DFT results

We ran r2SCAN+rVV10 with HSE06 band edges on orthorhombic TlI(001)/Ruddlesden-Popper Ba$_2$ZrS$_4$(001) and found that its valence band offset E$_v$(TlI) − E$_v$(Ba$_2$ZrS$_4$) is 0.384 eV and its conduction band offset E$_c$(TlI) − E$_c$(Ba$_2$ZrS$_4$) is 1.27 eV.
When Fm-3m NdSe(100) on P63/mmc SrAgP(10-10) is calculated with r2SCAN+rVV10 with HSE06 band edges (remark: this method failed a lab check: a barrier's change between two metals on one substrate; 4f levels left out), the electron injection barrier is 0.275 eV and the hole injection barrier is 0.668 eV.
We ran r2SCAN with HSE06 band edges on Be deposited on AlGaAs$_2$(001) (remark: this method failed a lab check: a barrier's change between two contacts on one III–V crystal; this method failed a lab check: a barrier's change between two nitrides or other such compounds on Si or Ge) and found that its electron injection barrier is 0.798 eV and its hole injection barrier is 0.941 eV.
When tetragonal MgSiAs$_2$(101) covered by fcc Au(110) is calculated with r2SCAN+rVV10 with HSE06 band edges (remark: this method failed a lab check: a barrier's change between two metals on one substrate), the electron injection barrier is 1.07 eV and the hole injection barrier is 0.685 eV.
When Ga0.125Al0.875Sb/In0.875Al0.125As0.875Sb0.125, strained to Ga0.125Al0.875Sb (001) is calculated with HSE06 + SOC, the conduction band offset E$_c$(In0.875Al0.125As0.875Sb0.125) − E$_c$(Ga0.125Al0.875Sb) is -1.29 eV, the valence band offset E$_v$(Ga0.125Al0.875Sb) − E$_v$(In0.875Al0.125As0.875Sb0.125) is 0.102 eV, the calculated bandgap of Ga0.125Al0.875Sb is 1.47 eV and the calculated bandgap of In$_{0.875}$Al$_{0.125}$As$_{0.875}$Sb$_{0.125}$ is 0.281 eV.
We ran r2SCAN+rVV10 with HSE06 band edges on monoclinic LaNbO$_4$(22$\bar{1}$) covered by L21 Co$_2$FeAl(111) (remark: this method failed a lab check: a barrier's change between two metals on one substrate) and found that its electron injection barrier is 1.39 eV and its hole injection barrier is 3.88 eV.
We ran r2SCAN+rVV10 with HSE06 band edges on tetragonal InGaAs$_2$(112) [zincblende (110)]/trigonal MgBr$_2$(0001) and found that its valence band offset E$_v$(InGaAs$_2$) − E$_v$(MgBr$_2$) is 2.98 eV and its conduction band offset E$_c$(InGaAs$_2$) − E$_c$(MgBr$_2$) is -1.92 eV.
We ran r2SCAN+rVV10 on rhombohedral NaYS$_2$(0001) with a fluorite CaF$_2$(111) overlayer and found that its interfacial work of separation is 0.534 J m⁻², its shortest nearest-neighbour distance across the interface is 2.46 angstrom and its interface dipole is 1.07 eV.
When orthorhombic Sc$_2$Te$_3$(001) covered by cubic TiRu(110) is calculated with r2SCAN+rVV10 with HSE06 band edges (remark: this method failed a lab check: a barrier's change between two metals on one substrate), the electron injection barrier is 0.117 eV and the hole injection barrier is 0.212 eV.
When Fddd RuAl2(111) on F-43m BN(110) is calculated with r2SCAN+rVV10, the interfacial work of separation is 1.67 J m⁻², the shortest nearest-neighbour distance across the interface is 1.89 angstrom and the interface dipole is -0.450 eV.
We ran DFT-r2SCAN on Be$_2$CaAs$_2$ (P$\bar{3}$m1, #164) and found that its calculated band gap is 0.97 eV.
When cubic C(110) with a monoclinic CoGe(001) overlayer, coincidence cell 3 is calculated with r2SCAN+rVV10, the shortest nearest-neighbour distance across the interface is 1.95 angstrom.
When P-3m1 MgO2H2(0001) on P63mc ZnO(0001)A, fit 2 is calculated with r2SCAN+rVV10, the interfacial work of separation is 0.799 J m⁻², the shortest nearest-neighbour distance across the interface is 1.88 angstrom and the interface dipole is -2.03 eV.
When Al deposited on GaSb(110) is calculated with DFT-r2SCAN, the interface energy is 0.902 J m⁻².
When TiO$_2$(100) [P4$_2$/mnm] with an orthorhombic YGe(010) overlayer is calculated with r2SCAN+rVV10, the shortest nearest-neighbour distance across the interface is 2.15 angstrom and the interface dipole is -2.91 eV.
We ran r2SCAN+rVV10 on R-3m PtCoO2(0001) on P63/mmc K3As(0001) (remark: this method failed a lab check: work of separation) and found that its interfacial work of separation is 2.18 J m⁻².